formula, case, functional, remark, "vacuum-aligned lowest unoccupied level of the product slab, free of gaseous products [eV]"
H/Si(111) at a coverage of one H on every top-layer Si atom, "etch step (*Si)SiBr3 + HCl(g) → *SiH + SiBr3Cl(g) (HCl breaking the last Si-Si back bond), 1.15 nm² slab model", r2SCAN+rVV10, "its k-points omit Γ, so the gap may be too wide", -3.62